Ti2NbCo6Ga3 (space group Immm) | DFT-PBEsol | electronic DOS in a window of about ±0.4 eV centered on the Fermi energy 0.581 states/eV per atom | spin polarization near the Fermi level 35.65 % | highest phonon frequency at q = 0 for the cell used in the calculation 288.9 cm-1 | highest spin moment of any atom 0.742 μ_B | excess enthalpy over a mechanical mixture of Fm-3m TiCo2Ga and Fm-3m NbCo2Ga 2.923 meV atom⁻¹
Mo9 Nb1 W2 (space group Immm), -0.75% biaxial strain in the (010) plane | r2SCAN+SOC | electronic DOS in a window of about ±0.4 eV centered on the Fermi energy 0.528 states/eV per atom | strain energy 2.652 meV atom⁻¹ | avg. in-plane stress (+ = tension) -3.583 GPa
Ge1 Pb1 Si1 Sn1 (space group I212121) | MS1 | electronic DOS in a window of about ±0.4 eV centered on the Fermi energy 0.109 states/eV per atom
In2 La1 Zn1 (space group C2/m) | WC | electronic DOS in a window of about ±0.4 eV centered on the Fermi energy 0.552 states/eV per atom
Ag2 Te1 Y2 (space group Amm2) | DFT-PBEsol | electronic DOS in a window of about ±0.4 eV centered on the Fermi energy 0.866 states/eV per atom
ordered Hf0.25Zr0.75TaN (space group I4mm) | DFT-PBEsol | electronic DOS in a window of about ±0.4 eV centered on the Fermi energy 0.443 states/eV per atom | polycrystalline shear modulus in the Voigt-Reuss-Hill approximation 104.9 GPa | polycrystalline Young's modulus (Hill) 273.5 GPa | highest phonon frequency at q = 0 for the cell used in the calculation 587.8 cm-1 | excess enthalpy over a mechanical mixture of P4/nmm ZrTaN and P4/nmm HfTaN 0.592 meV atom⁻¹ | VRH Poisson's ratio 0.304
Ge1 Hf1 Mo1 (space group Pnma), +0.5% uniaxial strain along [010] | HISS | electronic DOS in a window of about ±0.4 eV centered on the Fermi energy 0.288 states/eV per atom | strain energy 0.162 meV atom⁻¹ | uniaxial stress (+ tensile, − compressive) 0.704 GPa
Ni1 Pd5 Ti2 (space group I4/mmm) | DFT-r2SCAN | electronic DOS in a window of about ±0.4 eV centered on the Fermi energy 0.806 states/eV per atom | highest phonon frequency at q = 0 for the cell used in the calculation 259.8 cm-1 | excess enthalpy over a mechanical mixture of Pm-3m TiNi3 and Pm-3m TiPd3 32.23 meV atom⁻¹